Relaxed structures from a DFT study of CH3CH(CH3)OH adsorbed on Mo(110) precovered with 8.0 Cl per nm²

They can include metastable forms and reference structures, such as a clean host or a free molecule. Learned potentials proposed many of the starting structures, and made any amorphous part.

A slab (C3Cl9H8Mo64O), relaxed in rev-vdW-DF2 with the first 32 atoms held:
85
Lattice="10.9074 0 0 -3.6358 10.2836 0 0 0 25" pbc="T T F"
Mo 0 0 6
Mo 2.727 0 6
Mo 5.454 0 6
Mo 8.181 0 6
Mo -0.909 2.571 6
Mo 1.818 2.571 6
Mo 4.545 2.571 6
Mo 7.272 2.571 6
Mo -1.818 5.142 6
Mo 0.909 5.142 6
Mo 3.636 5.142 6
Mo 6.363 5.142 6
Mo -2.727 7.713 6
Mo 0 7.713 6
Mo 2.727 7.713 6
Mo 5.454 7.713 6
Mo 0.909 1.285 8.226
Mo 3.636 1.285 8.226
Mo 6.363 1.285 8.226
Mo 9.089 1.285 8.226
Mo 0 3.856 8.226
Mo 2.727 3.856 8.226
Mo 5.454 3.856 8.226
Mo 8.181 3.856 8.226
Mo -0.909 6.427 8.226
Mo 1.818 6.427 8.226
Mo 4.545 6.427 8.226
Mo 7.272 6.427 8.226
Mo -1.818 8.998 8.226
Mo 0.909 8.998 8.226
Mo 3.636 8.998 8.226
Mo 6.363 8.998 8.226
Mo 8.18 0.001 10.445
Mo 7.251 2.588 10.426
Mo 0.91 5.142 10.447
Mo 3.659 5.126 10.429
Mo 9.069 5.157 10.427
Mo 5.473 7.697 10.427
Mo 2.733 0.009 10.461
Mo 5.432 0.009 10.47
Mo -0.909 2.573 10.451
Mo 1.834 2.552 10.473
Mo 4.543 2.568 10.513
Mo 6.362 5.142 10.534
Mo -2.726 7.714 10.506
Mo -0.014 7.731 10.469
Mo 2.728 7.71 10.452
Mo -3.617 10.275 10.465
Mo 9.035 1.339 12.522
Mo -0.063 3.893 12.529
Mo 1.884 6.392 12.531
Mo 3.692 8.95 12.522
Mo 0.964 1.235 12.656
Mo 6.356 1.292 12.658
Mo 5.428 3.807 12.673
Mo 8.243 3.823 12.676
Mo 2.731 3.855 12.657
Mo -0.893 6.42 12.665
Mo 4.486 6.468 12.68
Mo 7.297 6.467 12.658
Mo -1.805 9.026 12.733
Mo 0.838 9.028 12.655
Mo 6.352 9.011 12.664
Mo 3.614 1.238 12.769
Cl 1.092 3.14 14.527
Cl 2.661 9.821 14.54
Cl 10.053 0.498 14.554
Cl 6.791 2.895 14.599
Cl 4.117 4.765 14.594
Cl 8.624 5.529 14.582
Cl 0.751 7.118 14.552
Cl 5.96 7.398 14.58
O 3.454 1.067 15.005
H 2.823 0.303 15.146
Cl -1.913 8.915 15.145
H 5.014 1.851 16.079
C 4.041 1.404 16.32
H 3.042 3.338 16.496
H 1.115 9.636 16.6
C 4.218 0.138 17.148
C 3.161 2.404 17.053
H 2.164 1.974 17.241
H -0.393 10.024 17.464
H 3.62 2.639 18.025
H 4.796 0.381 18.051

A slab (C3Cl9H8Mo64O), relaxed in rev-vdW-DF2 with the first 32 atoms held:
85
Lattice="10.9074 0 0 -3.6358 10.2836 0 0 0 25" pbc="T T F"
Mo 0 0 6
Mo 2.727 0 6
Mo 5.454 0 6
Mo 8.181 0 6
Mo -0.909 2.571 6
Mo 1.818 2.571 6
Mo 4.545 2.571 6
Mo 7.272 2.571 6
Mo -1.818 5.142 6
Mo 0.909 5.142 6
Mo 3.636 5.142 6
Mo 6.363 5.142 6
Mo -2.727 7.713 6
Mo 0 7.713 6
Mo 2.727 7.713 6
Mo 5.454 7.713 6
Mo 0.909 1.285 8.226
Mo 3.636 1.285 8.226
Mo 6.363 1.285 8.226
Mo 9.089 1.285 8.226
Mo 0 3.856 8.226
Mo 2.727 3.856 8.226
Mo 5.454 3.856 8.226
Mo 8.181 3.856 8.226
Mo -0.909 6.427 8.226
Mo 1.818 6.427 8.226
Mo 4.545 6.427 8.226
Mo 7.272 6.427 8.226
Mo -1.818 8.998 8.226
Mo 0.909 8.998 8.226
Mo 3.636 8.998 8.226
Mo 6.363 8.998 8.226
Mo 1.819 2.57 10.446
Mo 6.349 5.15 10.445
Mo 2.738 7.702 10.44
Mo 8.168 7.724 10.444
Mo 4.559 10.276 10.442
Mo 2.731 0.003 10.458
Mo 5.429 0.017 10.481
Mo -0.907 2.575 10.457
Mo 4.544 2.566 10.458
Mo 7.272 2.57 10.462
Mo -1.794 5.124 10.48
Mo 0.906 5.138 10.457
Mo 3.65 5.16 10.458
Mo 0.001 7.713 10.461
Mo 5.454 7.713 10.546
Mo 7.258 10.264 10.459
Mo 6.395 1.249 12.539
Mo 0.938 1.32 12.528
Mo 2.704 3.817 12.527
Mo 8.148 3.895 12.54
Mo -0.958 6.446 12.537
Mo 0.955 8.98 12.539
Mo 9.125 1.309 12.668
Mo 5.424 3.835 12.667
Mo 1.81 6.387 12.663
Mo 4.505 6.378 12.656
Mo 7.336 6.382 12.686
Mo -1.809 9.034 12.667
Mo 3.571 9.042 12.682
Mo 6.398 9.049 12.656
Mo 3.581 1.325 12.925
Mo 0.058 3.811 12.921
Cl 5.366 2.106 14.611
Cl 1.82 2.571 14.607
Cl 9.189 3.028 14.598
Cl 5.823 5.46 14.588
Cl 0.213 5.751 14.584
Cl 3.195 7.326 14.592
Cl 7.701 8.111 14.594
Cl -0.195 9.665 14.612
Cl 5.065 9.97 14.587
H 8.42 5.594 16.238
H -0.71 7.313 16.888
C 8.222 5.42 17.307
H 7.881 4.382 17.429
H 7.415 6.096 17.624
O -0.458 4.703 17.664
C -0.905 7.095 17.949
H 0.382 4.876 18.123
C -1.425 5.672 18.115
H -1.64 7.824 18.323
H 0.031 7.245 18.511
H -1.641 5.49 19.188

A slab (C3Cl9H8Mo64O), relaxed in rev-vdW-DF2 with the first 32 atoms held:
85
Lattice="10.9074 0 0 -3.6358 10.2836 0 0 0 25" pbc="T T F"
Mo 0 0 6
Mo 2.727 0 6
Mo 5.454 0 6
Mo 8.181 0 6
Mo -0.909 2.571 6
Mo 1.818 2.571 6
Mo 4.545 2.571 6
Mo 7.272 2.571 6
Mo -1.818 5.142 6
Mo 0.909 5.142 6
Mo 3.636 5.142 6
Mo 6.363 5.142 6
Mo -2.727 7.713 6
Mo 0 7.713 6
Mo 2.727 7.713 6
Mo 5.454 7.713 6
Mo 0.909 1.285 8.226
Mo 3.636 1.285 8.226
Mo 6.363 1.285 8.226
Mo 9.089 1.285 8.226
Mo 0 3.856 8.226
Mo 2.727 3.856 8.226
Mo 5.454 3.856 8.226
Mo 8.181 3.856 8.226
Mo -0.909 6.427 8.226
Mo 1.818 6.427 8.226
Mo 4.545 6.427 8.226
Mo 7.272 6.427 8.226
Mo -1.818 8.998 8.226
Mo 0.909 8.998 8.226
Mo 3.636 8.998 8.226
Mo 6.363 8.998 8.226
Mo 4.536 2.55 10.423
Mo 7.253 2.576 10.44
Mo 6.347 5.144 10.446
Mo 9.077 5.142 10.438
Mo -0.022 7.718 10.405
Mo -3.616 10.271 10.417
Mo 2.718 -0.001 10.519
Mo 5.443 0.009 10.468
Mo -0.912 2.58 10.491
Mo 1.829 2.573 10.48
Mo 0.892 5.138 10.474
Mo 3.651 5.145 10.465
Mo -2.705 7.725 10.462
Mo 2.762 7.702 10.504
Mo 5.469 7.709 10.473
Mo 4.533 10.281 10.482
Mo 7.222 6.352 12.523
Mo 9.137 1.246 12.554
Mo 2.788 3.811 12.603
Mo -0.027 3.9 12.624
Mo 5.436 3.885 12.591
Mo -0.899 6.449 12.65
Mo 1.789 6.457 12.552
Mo 0.857 8.923 12.628
Mo 3.661 9.002 12.601
Mo 6.378 8.985 12.612
Mo 0.838 1.249 12.68
Mo 3.681 1.336 12.708
Mo 6.315 1.377 12.655
Mo 8.143 3.811 12.659
Mo -1.839 9.006 12.707
Mo 4.521 6.367 12.942
Cl 1.26 2.995 14.505
Cl 2.299 9.836 14.465
Cl 7.978 2.036 14.59
Cl -1.328 4.861 14.561
Cl 6.077 5.246 14.638
Cl -0.514 8.047 14.625
Cl 5.026 8.298 14.598
Cl 2.755 5.965 14.747
Cl -2.975 10.036 14.739
O 3.527 1.181 14.963
H 2.71 0.703 15.229
H 5.297 1.708 15.826
H 3.827 3.717 15.863
C 4.257 1.615 16.171
C 3.769 2.964 16.658
H 0.858 9.842 16.854
H 2.732 2.912 17.023
C 4.132 0.527 17.223
H 3.08 0.415 17.536
H 4.41 3.297 17.489
H 4.717 0.802 18.113

A slab (C3Cl9H8Mo64O), relaxed in rev-vdW-DF2 with the first 32 atoms held:
85
Lattice="10.9074 0 0 -3.6358 10.2836 0 0 0 25" pbc="T T F"
Mo 0 0 6
Mo 2.727 0 6
Mo 5.454 0 6
Mo 8.181 0 6
Mo -0.909 2.571 6
Mo 1.818 2.571 6
Mo 4.545 2.571 6
Mo 7.272 2.571 6
Mo -1.818 5.142 6
Mo 0.909 5.142 6
Mo 3.636 5.142 6
Mo 6.363 5.142 6
Mo -2.727 7.713 6
Mo 0 7.713 6
Mo 2.727 7.713 6
Mo 5.454 7.713 6
Mo 0.909 1.285 8.226
Mo 3.636 1.285 8.226
Mo 6.363 1.285 8.226
Mo 9.089 1.285 8.226
Mo 0 3.856 8.226
Mo 2.727 3.856 8.226
Mo 5.454 3.856 8.226
Mo 8.181 3.856 8.226
Mo -0.909 6.427 8.226
Mo 1.818 6.427 8.226
Mo 4.545 6.427 8.226
Mo 7.272 6.427 8.226
Mo -1.818 8.998 8.226
Mo 0.909 8.998 8.226
Mo 3.636 8.998 8.226
Mo 6.363 8.998 8.226
Mo 1.818 2.571 10.447
Mo 6.349 5.148 10.444
Mo 2.738 7.702 10.443
Mo 8.17 7.724 10.444
Mo 4.558 10.277 10.443
Mo 2.732 0.004 10.455
Mo 5.43 0.017 10.48
Mo -0.907 2.575 10.457
Mo 4.543 2.566 10.455
Mo 7.272 2.571 10.462
Mo -1.794 5.125 10.481
Mo 0.906 5.139 10.457
Mo 3.65 5.16 10.459
Mo 0 7.713 10.462
Mo 5.455 7.712 10.546
Mo 7.259 10.265 10.459
Mo 6.395 1.248 12.538
Mo 0.937 1.321 12.528
Mo 2.703 3.818 12.528
Mo 8.15 3.893 12.539
Mo -0.953 6.444 12.539
Mo 0.955 8.981 12.538
Mo 9.123 1.306 12.665
Mo 5.42 3.833 12.666
Mo 1.809 6.39 12.665
Mo 4.508 6.377 12.657
Mo 7.337 6.38 12.685
Mo -1.806 9.037 12.666
Mo 3.575 9.042 12.682
Mo 6.397 9.05 12.656
Mo 3.58 1.324 12.926
Mo 0.058 3.815 12.923
Cl 5.363 2.104 14.609
Cl 1.815 2.573 14.609
Cl 9.181 3.037 14.608
Cl 5.84 5.449 14.577
Cl 0.198 5.757 14.607
Cl 3.195 7.321 14.593
Cl 7.717 8.102 14.575
Cl -0.196 9.667 14.609
Cl 5.071 9.973 14.593
H 5.499 7.683 16.432
C 5.682 7.554 17.511
H 4.381 5.826 17.641
O 6.882 6.761 17.56
H 6.76 9.429 17.668
H 3.569 7.375 17.996
H 5.014 9.563 18.013
C 4.503 6.807 18.122
C 5.902 8.925 18.138
H 7.103 6.61 18.496
H 4.66 6.649 19.202
H 6.101 8.832 19.219

A slab (C3Cl9H8Mo64O), relaxed in rev-vdW-DF2 with the first 32 atoms held:
85
Lattice="10.9074 0 0 -3.6358 10.2836 0 0 0 25" pbc="T T F"
Mo 0 0 6
Mo 2.727 0 6
Mo 5.454 0 6
Mo 8.181 0 6
Mo -0.909 2.571 6
Mo 1.818 2.571 6
Mo 4.545 2.571 6
Mo 7.272 2.571 6
Mo -1.818 5.142 6
Mo 0.909 5.142 6
Mo 3.636 5.142 6
Mo 6.363 5.142 6
Mo -2.727 7.713 6
Mo 0 7.713 6
Mo 2.727 7.713 6
Mo 5.454 7.713 6
Mo 0.909 1.285 8.226
Mo 3.636 1.285 8.226
Mo 6.363 1.285 8.226
Mo 9.089 1.285 8.226
Mo 0 3.856 8.226
Mo 2.727 3.856 8.226
Mo 5.454 3.856 8.226
Mo 8.181 3.856 8.226
Mo -0.909 6.427 8.226
Mo 1.818 6.427 8.226
Mo 4.545 6.427 8.226
Mo 7.272 6.427 8.226
Mo -1.818 8.998 8.226
Mo 0.909 8.998 8.226
Mo 3.636 8.998 8.226
Mo 6.363 8.998 8.226
Mo 1.805 2.565 10.442
Mo 6.336 5.161 10.426
Mo -2.727 7.722 10.443
Mo 2.742 7.705 10.428
Mo 1.82 10.268 10.438
Mo 4.546 10.278 10.435
Mo 2.709 0.02 10.471
Mo 10.9 0.011 10.476
Mo -0.895 2.562 10.462
Mo 4.54 2.585 10.46
Mo 7.266 2.568 10.461
Mo 0.917 5.132 10.468
Mo 3.647 5.134 10.513
Mo -1.813 5.153 10.483
Mo -0.013 7.71 10.489
Mo 5.441 7.709 10.499
Mo 8.111 3.888 12.515
Mo 3.554 1.302 12.563
Mo 6.391 1.258 12.57
Mo 0.08 3.816 12.627
Mo -0.934 6.444 12.645
Mo 4.536 6.423 12.646
Mo 1.794 6.451 12.64
Mo 0.983 8.99 12.563
Mo 6.403 9.025 12.574
Mo 9.107 1.285 12.671
Mo 2.763 3.78 12.704
Mo 7.266 6.417 12.664
Mo -1.898 9.06 12.671
Mo 3.566 9.074 12.68
Mo 0.895 1.31 12.767
Mo 5.494 3.824 12.76
Cl 9.169 3.043 14.536
Cl 0.364 5.528 14.536
Cl -0.147 9.917 14.52
Cl 5.849 5.574 14.597
Cl -2.252 7.37 14.575
Cl 3.177 7.351 14.568
Cl 5.216 9.828 14.582
Cl 5.884 2.21 14.739
O 1.036 1.524 14.973
H 1.718 2.238 15.131
Cl 3.005 3.781 15.111
H 10.209 1.12 16
H -2.892 9.388 16.128
C 0.362 1.231 16.257
H 0.184 3.346 16.746
C -2.75 10.215 16.834
H 1.954 0.009 17.083
C 0.54 2.41 17.198
H 1.595 2.535 17.484
H -3.306 9.977 17.753
H -0.043 2.227 18.112

A slab (Cl9Mo64), relaxed in rev-vdW-DF2 with the first 32 atoms held:
73
Lattice="10.9074 0 0 -3.6358 10.2836 0 0 0 25" pbc="T T F"
Mo 0 0 6
Mo 2.727 0 6
Mo 5.454 0 6
Mo 8.181 0 6
Mo -0.909 2.571 6
Mo 1.818 2.571 6
Mo 4.545 2.571 6
Mo 7.272 2.571 6
Mo -1.818 5.142 6
Mo 0.909 5.142 6
Mo 3.636 5.142 6
Mo 6.363 5.142 6
Mo -2.727 7.713 6
Mo 0 7.713 6
Mo 2.727 7.713 6
Mo 5.454 7.713 6
Mo 0.909 1.285 8.226
Mo 3.636 1.285 8.226
Mo 6.363 1.285 8.226
Mo 9.089 1.285 8.226
Mo 0 3.856 8.226
Mo 2.727 3.856 8.226
Mo 5.454 3.856 8.226
Mo 8.181 3.856 8.226
Mo -0.909 6.427 8.226
Mo 1.818 6.427 8.226
Mo 4.545 6.427 8.226
Mo 7.272 6.427 8.226
Mo -1.818 8.998 8.226
Mo 0.909 8.998 8.226
Mo 3.636 8.998 8.226
Mo 6.363 8.998 8.226
Mo 2.731 0.006 10.447
Mo 1.803 2.572 10.438
Mo 9.991 2.58 10.435
Mo 6.339 5.156 10.433
Mo -2.724 7.717 10.438
Mo 2.742 7.71 10.438
Mo 1.822 10.269 10.448
Mo 4.548 10.28 10.437
Mo 10.903 0.006 10.464
Mo 4.539 2.583 10.468
Mo 7.267 2.566 10.469
Mo -1.809 5.149 10.498
Mo 0.916 5.136 10.473
Mo 3.643 5.131 10.509
Mo -0.016 7.71 10.5
Mo 5.441 7.707 10.504
Mo 8.133 3.88 12.537
Mo 6.402 1.25 12.587
Mo 0.887 1.296 12.559
Mo 3.546 1.279 12.58
Mo 1.815 6.426 12.632
Mo -0.945 6.453 12.644
Mo 0.975 8.997 12.577
Mo 6.426 9.031 12.565
Mo 9.104 1.303 12.686
Mo 2.725 3.737 12.739
Mo 0.044 3.784 12.678
Mo 5.484 3.84 12.735
Mo 4.527 6.417 12.655
Mo 7.263 6.414 12.671
Mo -1.874 9.059 12.702
Mo 3.576 9.085 12.69
Cl 0.376 5.554 14.52
Cl -0.187 9.921 14.545
Cl 9.255 3.026 14.557
Cl 5.824 5.562 14.598
Cl -2.284 7.396 14.581
Cl 3.185 7.382 14.568
Cl 5.308 9.865 14.585
Cl 5.885 2.231 14.725
Cl 2.865 3.545 15.072
